First-principles data

GaAl2P3 (space group I-4m2) was studied in GFN1-xTB (tight binding), where its cell volume per atom equals 22 Å^3/atom.
tetragonal ZnBeS<sub>2</sub> (space group P-4m2, tetragonal) (under uniaxial strain of +1% in the [100] direction) was studied in DFT (PBEsol), where its harmonic mean of the directional hole effective masses equals 0.432 m₀, its isotropic shear modulus μ (Hill approximation) equals 46.43 GPa, its Hill-averaged Young's modulus equals 118.2 GPa, its elastic strain energy equals 0.493 meV atom⁻¹ and its tension-positive uniaxial stress equals 1.190 GPa.